Computed values

Ba4Ga2O (P21/m), neutral Ga vacancy (7-fold site), 28-atom cell, from the pure elements
functional: HSE06
remark: doubtful: it includes the strain energy of another functional's geometry
formation energy E_f: 1.2 eV